Computed values

Compound; Case; Method; Remark; Result
gaseous Fe(CO)2(NO)⁺; cation of: dicarbonyl(nitrosyl)iron; ωB97M-V//ωB97X-D3(BJ); spin-contaminated; ground-state spin multiplicity (2S + 1) 3
ion-pair production in the gas phase (e + SF2Cl → SFCl⁺ + F⁻ + e); -; r2SCAN-D4//ωB97X-D3(BJ); not checked against measurements; minimum energy thermochemically required for the reaction at 0 K 8.67 eV
ferroelectric orthorhombic HfO2; complex formed by the hydrogen interstitial and the hydrogen interstitial (H_i–H_i), charge 0, C1 symmetry, local vibrational mode: the 2nd highest of 4, a rattling of H2 mixed with its rotation, which is far from harmonic; DFT (r2SCAN); -; "E_kin(atom)/E_kin(mode) for the other of the two H atoms in the defect 0.81; KE(H)/KE(mode) for one of the defect's two H atoms 0.15"
isolated neutral Ne–Na atom pair; lowest state found, E(AB) − E(A) − E(B); scalar-relativistic Hartree-Fock; not checked against measurements; "interaction energy at a separation of 0.8 Å 85.08 eV; interaction energy at a separation of 0.9 Å 58.06 eV; interaction energy at a separation of 1 Å 35.67 eV; interaction energy at a separation of 1.1 Å 21.81 eV; interaction energy at a separation of 1.2 Å 13.38 eV; interaction energy at a separation of 1.3 Å 8.252 eV"